First-principles data

Formula & Symmetry & Theory & Density [g/cc] & Average nearest-neighbour interatomic distance [Å] \\
\hline
orthorhombic ordered Hf0.5Zr0.5SnAs & Pmma, #51 & DFT (r2SCAN) & 8.425 & 2.785 \\